Q: What does RPBE//r2SCAN+rVV10 give for the reaction Hf* + 4 F* + 3 SiI4(g) → HfFI3(g) + 3 SiFI3(g) at the added Hf atom (originally bonded to 6 F) on HfF4(100) surface with one added formula unit of HfF4 (lateral cell area of 1.52 nm²) (remark: r2SCAN+rVV10 missed its lab check on which materials etch)?
A: The overall energy of reaction per atom etched is -0.47 eV.

Q: What does r2SCAN+rVV10 give for the reaction Zr* + 4 F* + CH3COOH(g) → Zr vacancy + ZrF3(CH3COO)(g) + HF(g) at a top Zr atom (originally bonded to 6 F; already out on the surface, 6.4 Å from its lattice site) on fluorinated (-111) facet of m-ZrO2 carrying 18.0 F per square nanometre (for a reconstructed variant of the surface, lateral cell area 1.33 nm²) (remark: this method missed its lab check on which materials etch; the surface has many rebuilt forms, and lower ones may exist; the surface is metastable, as it has a lower form)?
A: The overall energy of reaction per atom etched is 2.62 eV.

Task: estimate the r2SCAN+rVV10 result for the etch reaction ZnF2(s) + N2H4(g) → ZnF2(N2H4)(g) of bulk ZnF2 (P42/mnm).
Answer: overall energy of reaction per atom etched 1.74 eV

Task: estimate the rev-vdW-DF2//r2SCAN+rVV10 result for the etch reaction GaF3(s) + en(g) → GaF3(en)(g) (en = ethylenediamine) of solid GaF3 (R-3c) (remark: only r2SCAN+rVV10 has a lab check's verdict).
Answer: overall energy of reaction per atom etched 0.32 eV

Q: What does r2SCAN+rVV10 give for the etch reaction CrF3(s) + 3 CH4(g) → Cr(CH3)3(g) + 3 HF(g) of solid CrF3 (R-3c)?
A: The overall energy of reaction per atom etched is 8.76 eV.

Q: What does HSE06-D3(BJ)//r2SCAN+rVV10 give for the etch reaction CuCl2(s) + CH3COOH(g) → CuCl(CH3COO)(g) + HCl(g) of bulk CuCl2 (C2/m) (remark: only r2SCAN+rVV10 has a lab check's verdict)?
A: The overall energy of reaction per atom etched is 2.09 eV.

Task: estimate the ωB97M-V//r2SCAN+rVV10 result for the reaction Sn* + 4 F* + 2 NMe3(g) → Sn vacancy + SnF4(NMe3)2(g) at a top Sn atom (originally bonded to 6 F) on SnF4(001) (lateral cell area of 1.65 nm²) (remark: not checked against measurements).
Answer: overall energy of reaction per atom etched 1.37 eV

Task: estimate the RPBE//r2SCAN+rVV10 result for the reaction Mg* + 2 Cl* + 2 CH3COOH(g) → Mg vacancy + Mg(CH3COO)2(g) + 2 HCl(g) at a top Mg atom (originally bonded to 5 Cl) on MgCl2(10-14) (lateral cell area of 1.56 nm²) (remark: r2SCAN+rVV10 missed its lab check on which materials etch).
Answer: overall energy of reaction per atom etched 1.68 eV

Task: estimate the rev-vdW-DF2//r2SCAN+rVV10 result for the reaction Al* + 3 F* + H(Me2amd)(g) → Al vacancy + AlF2(Me2amd)(g) + HF(g) (Me2amd = N,N'-dimethylacetamidinate) at a top Al atom (originally bonded to 6 F) on 6-fold site of α-AlF3(01-12) (lateral cell area of 1.92 nm²) (remark: r2SCAN+rVV10 missed its lab check on which materials etch).
Answer: overall energy of reaction per atom etched 4.46 eV

Q: What does ωB97M-V//r2SCAN+rVV10 give for the etch reaction ScF3(s) + 3 Htfac(g) → Sc(tfac)3(g) + 3 HF(g) (tfac = trifluoroacetylacetonate) of bulk ScF3 (Pm-3m) (remark: only r2SCAN+rVV10 has a lab check's verdict)?
A: The overall energy of reaction per atom etched is 2.11 eV.

Q: What does ωB97M-V//r2SCAN+rVV10 give for the reaction Hf* + 4 F* + Hdmae(g) → Hf vacancy + HfF3(dmae)(g) + HF(g) (dmae = 2-dimethylaminoethoxide) at a top Hf atom (originally bonded to 6 F) on HfF4(100) (lateral cell area of 1.52 nm²) (remark: r2SCAN+rVV10 missed its lab check on which materials etch)?
A: The overall energy of reaction per atom etched is 3.30 eV.

Task: estimate the HSE06-D3(BJ)//r2SCAN+rVV10 result for the etch reaction 1/2 Ga2O3(s) + 3 HCl(g) + 2 N2H4(g) → GaCl3(N2H4)2(g) + 1.5 H2O(g) of solid Ga2O3 (C2/m) (remark: only r2SCAN+rVV10 has a lab check's verdict).
Answer: overall energy of reaction per atom etched -2.44 eV

Task: estimate the RPBE//r2SCAN+rVV10 result for the reaction Pb* + 2 F* + 2 HCOOH(g) → Pb vacancy + Pb(HCOO)2(g) + 2 HF(g) at a top Pb atom (originally bonded to 7 F) on β-PbF2 (111) surface (lateral cell area of 1.35 nm²) (remark: r2SCAN+rVV10 missed its lab check on which materials etch; may include a rearrangement of the surface; the vacancy's form may be peculiar to r2SCAN+rVV10).
Answer: overall energy of reaction per atom etched 2.82 eV

Task: estimate the rev-vdW-DF2//r2SCAN+rVV10 result for the reaction Sn* + 4 F* + HBr(g) → Sn vacancy + SnF3Br(g) + HF(g) at a top Sn atom (originally bonded to 5 O and 1 F) on fluorinated rutile SnO2(110) (9.3 F/nm²) (lateral cell area of 1.29 nm²) (remark: r2SCAN+rVV10 missed its lab check on which materials etch; sensitive to the slab's thickness).
Answer: overall energy of reaction per atom etched 4.07 eV

Q: What does r2SCAN+rVV10 give for the reaction Mg* + 2 F* + 2 THF(g) → Mg vacancy + MgF2(THF)2(g) at a top Mg atom (originally bonded to 5 F) on MgF2(110) (lateral cell area of 1.58 nm²) (remark: not checked against measurements)?
A: The overall energy of reaction per atom etched is 3.74 eV.

Task: estimate the ωB97M-V//r2SCAN+rVV10 result for the reaction Al* + 3 iPrOH(g) → Al vacancy holding 3 H + Al(OiPr)3(g) at a top Al atom (originally bonded to 3 O) on bare alpha-Al2O3(0001) (lateral cell area of 1.37 nm²) (remark: r2SCAN+rVV10 missed its lab check on which materials etch).
Answer: overall energy of reaction per atom etched -0.45 eV

Task: estimate the ωB97M-V//r2SCAN+rVV10 result for the reaction Zr* + 4 F* + 4 iPrOH(g) → Zr(OiPr)4(g) + 4 HF(g) at the added Zr atom (originally bonded to 6 F) on β-ZrF4(100) carrying one extra ZrF4 formula unit (lateral cell area of 1.54 nm²) (remark: r2SCAN+rVV10 missed its lab check on which materials etch).
Answer: overall energy of reaction per atom etched 3.75 eV

Q: What does HSE06-D3(BJ)//r2SCAN+rVV10 give for the reaction Ca* + 2 F* + 2 H2(g) → Ca vacancy + CaH2(g) + 2 HF(g) at a top Ca atom (originally bonded to 7 F) on CaF2(111) (lateral cell area of 1.52 nm²) (remark: r2SCAN+rVV10 missed its lab check on which materials etch)?
A: The overall energy of reaction per atom etched is 10.77 eV.